{"compound": "TiIrBr6", "space_group": "C2, no. 5", "system": "2D sheet, 1L nanosheet", "method": "r2SCAN+rVV10", "ionisation energy [eV]": 5.4}
{"compound": "t-ZrO2(100) slab", "system": "film 5.4 angstroms in thickness", "method": "WC", "ionisation energy [eV]": 4.9}
{"compound": "GeBiGaSe4", "system": "2D sheet", "method": "DFT-PBE", "ionisation energy [eV]": 5.3}
{"compound": "cubic BAs", "space_group": "F-43m", "system": "(110) surface, 10.2 Å film", "method": "DFT-r2SCAN", "ionisation energy [eV]": 5.4}
{"compound": "α-SnS", "system": "2D sheet, 2L", "method": "DFT-r2SCAN", "ionisation energy [eV]": 4.5, "lab value": "SnS (Pnma): ionisation energy = 4.71 eV (single crystal, 300 K, XPS)"}
{"compound": "Sb4S3Te3", "space_group": "Cm, no. 8", "system": "2D sheet, 2L", "method": "PBE+D3(BJ)", "remark": "doubtful", "ionisation energy [eV]": 5.8}
{"compound": "CdI2-type MgBr2", "system": "2D sheet, 2L", "method": "PBE+D2", "ionisation energy [eV]": 7.3}
{"compound": "HfZrO4(010) slab", "space_group": "Pmmn, no. 59", "system": "film 5.4 angstroms in thickness", "method": "DFT-PBEsol", "ionisation energy [eV]": 4.7}
{"compound": "SnPb3S2Se2", "system": "2D sheet", "method": "DFT-HSE06", "remark": "doubtful: the step to a band edge, which was taken from another method's bands, may not hold here", "ionisation energy [eV]": 4.8}
{"compound": "wurtzite InN", "space_group": "P63mc", "system": "(10-10) surface, 12.3 Å film", "method": "TPSS", "ionisation energy [eV]": 5.0}
{"compound": "KSr2AsI2(11-20) slab", "space_group": "P-6m2, no. 187", "system": "film 9.0 angstroms in thickness", "method": "HSE06@PBE", "ionisation energy [eV]": 3.5}
{"compound": "SrCaSTe", "space_group": "R3m", "system": "(11-20) surface, 8.8 Å film", "method": "DFT-PBE", "ionisation energy [eV]": 4.4}
{"compound": "GeBiSbTe4", "space_group": "R3m", "system": "sheet, 2 layers", "method": "HSEsol", "remark": "doubtful", "ionisation energy [eV]": 5.1}
{"compound": "SiGe(100) slab", "space_group": "I-4m2, no. 119", "system": "3.9 Å slab, dangling bonds saturated with H", "method": "DFT-PBE", "ionisation energy [eV]": 5.0}
{"compound": "β-SiC(110) slab", "system": "9.3 Å slab, dangling bonds saturated with H", "method": "DFT-PBE", "ionisation energy [eV]": 5.1}
{"compound": "ZrSnS4", "space_group": "P2/m", "system": "sheet, 1 layer", "method": "rev-vdW-DF2", "ionisation energy [eV]": 6.7}
{"compound": "In8Te4Se3S", "system": "2D sheet", "method": "PBE+D3(BJ)", "remark": "doubtful", "ionisation energy [eV]": 5.0}
{"compound": "scheelite-type CaSeO4(001) slab", "system": "film 8.7 angstroms in thickness", "method": "HSE06@PBE", "ionisation energy [eV]": 9.0}
{"compound": "monoclinic GeAs", "system": "2D sheet, 1L nanosheet", "method": "DFT (LDA)", "ionisation energy [eV]": 5.4}
{"compound": "Ga2Al2P3As(010) slab", "space_group": "Cm, no. 8", "system": "film 5.9 angstroms in thickness", "method": "DFT-PBEsol", "ionisation energy [eV]": 5.4}
{"compound": "CdSb", "space_group": "Pbca", "system": "(001) surface, 8.5 Å film", "method": "DFT-HSE06", "ionisation energy [eV]": 4.9}
{"compound": "B1 PbS(001) slab", "system": "film 14.8 angstroms in thickness", "method": "DFT-HSE06", "ionisation energy [eV]": 4.6, "lab value": "PbS (Fm-3m): ionisation energy = 5 eV (photoemission threshold)"}
{"compound": "GaAlAs2", "system": "(11-20) film, about 8 Å thick ({110} on the underlying cubic axes)", "method": "DFT-PBE", "ionisation energy [eV]": 5.1}
{"compound": "HfWO4(100) slab", "space_group": "P2_1, no. 4", "system": "film 9.8 angstroms in thickness", "method": "PW91", "ionisation energy [eV]": 4.8}
{"compound": "SnPbS2", "space_group": "P4/mmm", "system": "(110) surface, 11.8 Å film", "method": "vdW-DF-cx", "ionisation energy [eV]": 4.3}
{"compound": "α-PbF2", "space_group": "Pnma", "system": "(001) surface, 11.7 Å film", "method": "AM05", "ionisation energy [eV]": 6.3}
{"compound": "CdCrSe2(11-20) slab", "space_group": "R3m, no. 160", "system": "film 4.2 angstroms in thickness", "method": "DFT-PBEsol", "ionisation energy [eV]": 4.1}
{"compound": "B2AlN3(100) slab", "space_group": "I-4m2, no. 119", "system": "film 5.4 angstroms in thickness", "method": "DFT-PBE", "ionisation energy [eV]": 5.7}
{"compound": "chalcopyrite CuGaSe2(110) slab", "system": "film 4.0 angstroms in thickness", "method": "DFT-PBEsol", "ionisation energy [eV]": 5.6}
{"compound": "GeSi3C3Sn", "space_group": "P3m1", "system": "(11-20) surface, 6.8 Å film", "method": "DFT-PBE", "ionisation energy [eV]": 4.6}
{"compound": "2H-InAs(11-20) slab", "system": "film 4.3 angstroms in thickness", "method": "DFT (LDA)", "ionisation energy [eV]": 5.4, "lab value": "InAs (F-43m): ionisation energy = 5.31 eV (photothreshold)"}
{"compound": "AlN(11-20) slab", "system": "film 6.3 angstroms in thickness", "method": "DFT-PBE", "ionisation energy [eV]": 5.8, "lab value": "AlN (P63mc): ionisation energy = 9.5 eV (air-exposed epitaxial film, unchanged after sputter and anneal, synchrotron ARUPS)"}